First-principles data

formula  system  method  remark  ¹⁷O NMR quadrupolar coupling parameter C_Q [MHz]  asymmetry parameter η of the electric field gradient tensor
amorphous InGaZnO4  O atom (bonded to 1 In, 1 Ga and 1 Zn; to 1 In, 1 Ga and 2 Zn without the defect; 2.51 Å from the defect) at an O vacancy (charge 0; the missing O was bonded to 3 In and 1 Ga; nearest metals In at 1.5 Å, In at 2.1 Å, Ga at 2.5 Å, In at 2.8 Å and Ga at 3.5 Å)  r2SCAN meta-GGA  such values missed their lab check; a learned potential made the glass  5.61  0.58